When the reaction BuSH → SBu* + H* (by S-H scission; BuSH = butanethiol) on bare Mo(110) surface (supercell area of 1.12 nm²) is calculated with rev-vdW-DF2//r2SCAN+rVV10 (remark: not checked against measurements), the ΔE, separated reactants → adsorbed products is -3.44 eV.
We ran RPBE//rev-vdW-DF2 on the reaction PF3* → PF2* + F* on Ru(0001) (remark: not checked against measurements) and found that its reaction energy with each species adsorbed separately is 0.13 eV.